formula, case, theory, remark, result
a Si vacancy near the interface of SiO2 on 4H-SiC(1-100), "3.7 Å into the 4H-SiC from interface 1, at a site bonded to 4 C", HSE06 hybrid DFT, one site in one model, "net spin polarization N↑ − N↓ in charge state -1 3 μ_B; shortest C–C internuclear distance across the vacancy with defect charge q = -1 3.34 Å; largest Hirshfeld atomic magnetic moment, on C, in charge state -1 0.51 μ_B"
C_i near the Al2O3/4H-SiC(0001) interface, "C-face (000-1) 4H-SiC/a-Al2O3 interface 2, 4.0 Å on the Al2O3 side, bonded to 1 Al + 2 O in the +2 state and to 5 Al in the -4 state", HSE06 hybrid DFT, one site in one model; its depth differs with its charge, "net spin polarization N↑ − N↓ in charge state -1 1 μ_B; length of the shortest bond formed by the C atom, with O, charge state -1 1.402 Å; IAO-based partial atomic charge on C at total charge -1 -0.50 e; largest Hirshfeld atomic magnetic moment, on C, in charge state -1 0.59 μ_B"
V_O + N near the interface of a-HfO2 on a-Al2O3, "depth in a-Al2O3 = 0.1 Å, relative to interface 1", HSE06 hybrid DFT, one site in one model, "net spin polarization N↑ − N↓ in charge state +1 0.00 μ_B; length of the shortest bond formed by the N atom, with O, charge state +1 1.523 Å; IAO-based partial atomic charge on N at total charge +1 -0.60 e"
Si on In's site near the interface of amorphous HfO2 on amorphous In3GaZn2O8, "0.4 Å into the amorphous In3GaZn2O8 from interface 2, at a site bonded to 6 O", HSE06 hybrid DFT, one site in one model, "net spin polarization N↑ − N↓ in charge state +1 0.00 μ_B; length of the shortest bond formed by the Si atom, with O, charge state +1 1.648 Å; IAO-based partial atomic charge on Si at total charge +1 1.66 e"
Si4O5N2 on Si(001), "Si dangling bond (backed by three Si, a model of the Pb1 centre) with added S near the interface, 1.1 Å into the Si from interface 2", HSE06 hybrid DFT, one site in one model; the passivant also bonds to other atoms, "net spin polarization N↑ − N↓ in charge state +1 0.00 μ_B; length of the shortest bond formed by the S atom, with Si, charge state +1 2.058 Å; IAO-based partial atomic charge on S at total charge +1 -0.19 e"
interstitial hydrogen near the SiO2/Ge(001) heterointerface, "d = 1.0 Å from interface 2 into a-SiO2, bonding: 1 O (q = +1), 1 Ge (q = -1)", HSE06 hybrid DFT, "one site in one model; the H stays a proton, with its electrons on the stack's own atoms", "net spin polarization N↑ − N↓ in charge state 0 1 μ_B; length of the shortest bond formed by the H atom, with O, charge state 0 0.965 Å; IAO-based partial atomic charge on H at total charge 0 0.42 e; largest Hirshfeld atomic magnetic moment, on Ge, in charge state 0 0.38 μ_B"
"threefold-coordinated Ge (three Ge neighbours) with added OH, close to the interface of HfO2 on Ge(001)", "at a depth of 0.6 Å in Ge, measured from interface 2 between its lower (001) face and HfO2", HSE06 hybrid DFT, one site in one model; the passivant doesn't stay bonded at the defect; the defect moves or rebonds away from this site, net spin polarization N↑ − N↓ in charge state -2 0.00 μ_B
"near-interface O vacancy with added NH, for a-Al2O3 on a-InGaZnO4", "depth in a-InGaZnO4 = 6.4 Å, relative to interface 1", HSE06 hybrid DFT, one site in one model; the passivant doesn't stay bonded at the defect; the defect moves or rebonds away from this site; its depth differs with its charge, net spin polarization N↑ − N↓ in charge state +6 0.00 μ_B
one F atom on free-standing monolayer h-BN with a four-atom hole (one B and its three neighbours), at the point of landing, RPBE-D3(0) on r²SCAN+rVV10 geometries, bonds of the sheet break open, total magnetization 1 μ_B
Si vacancy with added 2 H near the interface of HfO2/SiO2 on Si(001), "d = 3.0 Å into Si, interface 1: upper Si(001)/SiO2", HSE06 hybrid DFT, one site in one model, net spin polarization N↑ − N↓ in charge state 0 0.00 μ_B
Ga vacancy near the pseudomorphic Al0.5Ga0.5N/GaN(0001) interface, "1.0-Å depth in Al0.5Ga0.5N relative to interface 2, where Al0.5Ga0.5N meets the (000-1) N-face of GaN, 4 bonds to N", HSE06 hybrid DFT, one site in one model; a broken-symmetry spin state, "net spin polarization N↑ − N↓ in charge state +1 0.00 μ_B; shortest N–N internuclear distance across the vacancy with defect charge q = +1 3.55 Å; largest Hirshfeld atomic magnetic moment, on N, in charge state +1 0.75 μ_B"
single Br atom on a freestanding 1H-MoS2 monolayer with one S vacancy in the top surface, "landing position, incidence from above", HSE06-D3(BJ) on r²SCAN+rVV10 geometries, -, total magnetization 1 μ_B; theoretical HOMO–LUMO gap at the Γ point in a periodic sheet of 80 atoms 1.04 eV
N vacancy near the interface of SiO2 on Si3N4 (model 2), "distance to interface 2 = 6.3 Å, in a-Si3N4, Si coordination number 3", HSE06 hybrid DFT, one site in one model, "net spin polarization N↑ − N↓ in charge state 0 1 μ_B; shortest Si–Si internuclear distance across the vacancy with defect charge q = 0 2.59 Å; largest Hirshfeld atomic magnetic moment, on Si, in charge state 0 0.61 μ_B"
O vacancy with 2 added H atoms near the amorphous Al2O3/amorphous SiO2 interface, "depth in a-SiO2 = 0.5 Å, relative to interface 1", HSE06 hybrid DFT, one site in one model, "net spin polarization N↑ − N↓ in charge state -1 1 μ_B; largest Hirshfeld atomic magnetic moment, on Al, in charge state -1 0.29 μ_B"
W on Te's site in free-standing monolayer 2H-MoTe2, -, HSE06 hybrid DFT, "such sites, shapes and spins missed their lab check", overall spin moment when the charge is +2 0.0 μ_B; d(W–Mo) to the nearest neighbour at q = +2 2.45 Å; Bader charge on W (q = +2) 0.30 e; overall spin moment when the charge is +1 1 μ_B; d(W–Mo) to the nearest neighbour at q = +1 2.51 Å; Bader charge on W (q = +1) 0.33 e
"•N≡Ga2Al dangling bond with an added F, near the interface of Si3N4 on polar-face Al0.25Ga0.75N", "1.0 Å inside Al0.25Ga0.75N from interface 2, Si3N4/Al0.25Ga0.75N on the (000-1) N face", HSE06 hybrid DFT, one site in one model; the passivant doesn't stay bonded at the defect; the defect moves or rebonds away from this site; its depth differs with its charge, "net spin polarization N↑ − N↓ in charge state -1 1 μ_B; length of the shortest bond formed by the F atom, with Si, charge state -1 1.663 Å; IAO-based partial atomic charge on F at total charge -1 -0.55 e; largest Hirshfeld atomic magnetic moment, on N, in charge state -1 0.64 μ_B"